DFT results

Q: What does mBEEF give for PtS2 (Pnnm)?
A: The electronic density of states near the Fermi level (within about 0.2 eV) is 0.309 states/eV per atom.

Q: What does PBEsol+SOC give for Ca₂CrO₄ (I4/mmm)?
A: The electronic density of states near the Fermi level (within about 0.2 eV) is 0.341 states/eV per atom, the maximum local spin moment is 1.667 μB and the largest orbital moment magnitude on any atom is 0.034 μB.

Task: estimate the LAK result for ZrW₂TiC₄ (C2/m).
Answer: electronic density of states near the Fermi level (within about 0.2 eV) 0.292 states/eV per atom

Task: estimate the DFT (PBEsol) result for EuPd3B (Pm-3m).
Answer: electronic density of states near the Fermi level (within about 0.2 eV) 2.031 states/eV per atom, spin polarisation near the Fermi level 62.33 % and maximum local spin moment 6.446 μB

Q: What does hybrid DFT (HSE06) give for Au₃Mg₄ (I4/mmm) ((110) in-plane biaxial strain of +3.6%, no out-of-plane cell relaxation)?
A: The electronic density of states near the Fermi level (within about 0.2 eV) is 0.283 states/eV per atom, the strain energy Es is 22.73 meV/atom and the average in-plane stress (tensile positive) is 4.782 GPa.

Q: What does r²SCAN+SOC give for GeSi8C (R3m)?
A: The electronic density of states near the Fermi level (within about 0.2 eV) is 0.035 states/eV per atom.

Task: estimate the hybrid DFT (HSE06) result for AlZrSc₅Sn (Amm2) (using the MgZrSc₅Sn cell parameters).
Answer: electronic density of states near the Fermi level (within about 0.2 eV) 1.035 states/eV per atom

Q: What does MS-PBEl give for HfSnSe₂Te₂ (Cm)?
A: The electronic density of states near the Fermi level (within about 0.2 eV) is 0.204 states/eV per atom.

Task: estimate the DFT (r2SCAN) result for Pd6Cu2B (Fm-3m) (+3% biaxial strain in the (001) plane).
Answer: electronic density of states near the Fermi level (within about 0.2 eV) 0.453 states/eV per atom and average in-plane stress (tensile positive) 2.776 GPa

Q: What does DFT (r2SCAN) give for Hf4C3 (R-3m)?
A: The electronic density of states near the Fermi level (within about 0.2 eV) is 0.378 states/eV per atom.

Task: estimate the DFT (r2SCAN) result for W₂Ru₃Ni (Cm) (-1.2% biaxial strain parallel to (100)).
Answer: electronic density of states near the Fermi level (within about 0.2 eV) 0.976 states/eV per atom, strain energy Es 4.573 meV/atom and average in-plane stress (tensile positive) -4.403 GPa

Task: estimate the mBEEF result for VSiSe (P4/nmm).
Answer: electronic density of states near the Fermi level (within about 0.2 eV) 0.469 states/eV per atom

Q: What does HSE12 give for Ca₂Pd₂Zn (Immm) (shear strain of +1.8% between the [010] and [100] directions)?
A: The electronic density of states near the Fermi level (within about 0.2 eV) is 0.302 states/eV per atom, the strain energy Es is 0.819 meV/atom and the shearing stress (τ) is 0.663 GPa.

Task: estimate the DFT (PBEsol) result for MoRu₂ (C2/m) (+1% uniaxial deformation along [100]).
Answer: electronic density of states near the Fermi level (within about 0.2 eV) 0.833 states/eV per atom, strain energy Es 1.835 meV/atom and tension-positive uniaxial stress 4.164 GPa

Task: estimate the rMS-RPBEl result for CdIr₂Ga₂ (P4/mbm) (using the MgIr₂Ga₂ cell parameters).
Answer: electronic density of states near the Fermi level (within about 0.2 eV) 0.251 states/eV per atom

Q: What does DFT (LDA) give for TiTa5Ge3 (R3) (+0.8% biaxial strain in the (0001) plane)?
A: The electronic density of states near the Fermi level (within about 0.2 eV) is 0.469 states/eV per atom.

Task: estimate the hybrid DFT (HSE06) result for CaAg₆Ge₂ (P4/mmm) (+2% biaxial strain parallel to (001)).
Answer: electronic density of states near the Fermi level (within about 0.2 eV) 0.233 states/eV per atom, strain energy Es 3.938 meV/atom and average in-plane stress (tensile positive) 1.419 GPa

Q: What does DFT (r2SCAN) give for fluorite-type PtSn₂ (-0.75% biaxial strain parallel to (111))?
A: The electronic density of states near the Fermi level (within about 0.2 eV) is 0.315 states/eV per atom, the mean magnitude of the group velocity on the Fermi surface is 9.222 10⁵ m/s, the strain energy Es is 0.807 meV/atom and the average in-plane stress (tensile positive) is -0.708 GPa.

Task: estimate the HISS result for YScTi2V2Ir4 (C222) (-1.5% biaxial strain in the (001) plane).
Answer: electronic density of states near the Fermi level (within about 0.2 eV) 0.429 states/eV per atom, strain energy Es 7.460 meV/atom and average in-plane stress (tensile positive) -4.442 GPa

Q: What does TM give for LiO (F4̄3m)?
A: The electronic density of states near the Fermi level (within about 0.2 eV) is 1.841 states/eV per atom, the mean magnitude of the group velocity on the Fermi surface is 1.679 10⁵ m/s and the energy relative to the P63/mmc phase is 767.3 meV/atom.

Task: estimate the hybrid DFT (HSE06) result for beta-WP₂ (shear strain of +1.2% between the [100] and [001] directions).
Answer: electronic density of states near the Fermi level (within about 0.2 eV) 0.120 states/eV per atom

Task: estimate the DFT (r2SCAN) result for TaCo2Ni (I-4m2) (+4.5% shear strain between [100] and [001]).
Answer: electronic density of states near the Fermi level (within about 0.2 eV) 0.506 states/eV per atom, mean magnitude of the group velocity on the Fermi surface 3.742 10⁵ m/s, spin polarisation near the Fermi level -34.51 %, maximum local spin moment 1.419 μB, strain energy Es 11.37 meV/atom and shearing stress (τ) 6.649 GPa

Q: What does DFT (LDA) give for MnP-type NiGe?
A: The electronic density of states near the Fermi level (within about 0.2 eV) is 0.293 states/eV per atom.

Task: estimate the DFT (PBEsol) result for HfTa₃Nb₄ (Cmmm).
Answer: electronic density of states near the Fermi level (within about 0.2 eV) 1.551 states/eV per atom

Q: What does OFR2 give for Sc₄Bi₂SeS (I4̄m2)?
A: The electronic density of states near the Fermi level (within about 0.2 eV) is 0.534 states/eV per atom.

Q: What does MS-PBEl give for Sc₄ZrFe₅ (P4/mmm) (under 4 GPa)?
A: The electronic density of states near the Fermi level (within about 0.2 eV) is 0.700 states/eV per atom and the maximum local spin moment is 2.149 μB.

Task: estimate the hybrid DFT (HSE06) result for Sr₄Au₃Sb (I4/mmm) (-1% biaxial strain parallel to (001)).
Answer: electronic density of states near the Fermi level (within about 0.2 eV) 0.463 states/eV per atom, strain energy Es 1.483 meV/atom and average in-plane stress (tensile positive) -0.848 GPa

Q: What does rev-vdW-DF2 give for SnPt2SSe5 (P3m1) (+3% biaxial strain in the (0001) plane)?
A: The electronic density of states near the Fermi level (within about 0.2 eV) is 0.216 states/eV per atom, the strain energy Es is 16.58 meV/atom and the average in-plane stress (tensile positive) is 3.987 GPa.

Task: estimate the DFT (r2SCAN) result for MgLa₂NiIn (P4/mmm) (shear strain of +3% between the [110] and [001] directions).
Answer: electronic density of states near the Fermi level (within about 0.2 eV) 0.776 states/eV per atom, strain energy Es 1.864 meV/atom and shearing stress (τ) 0.701 GPa

Q: What does DFT (LDA) give for Rb₂HgF₆ (Fm3̄m)?
A: The electronic density of states near the Fermi level (within about 0.2 eV) is 0.847 states/eV per atom.

Q: What does DFT (r2SCAN) give for Fe3CoS6 (R-3)?
A: The electronic density of states near the Fermi level (within about 0.2 eV) is 0.421 states/eV per atom, the spin polarisation near the Fermi level is -66.28 % and the maximum local spin moment is 1.153 μB.

Task: estimate the r²SCAN+D3(BJ) result for TiTe₃ (P2₁/m) (-1.5% uniaxial deformation along [100]).
Answer: electronic density of states near the Fermi level (within about 0.2 eV) 0.307 states/eV per atom, strain energy Es 2.248 meV/atom and tension-positive uniaxial stress -1.732 GPa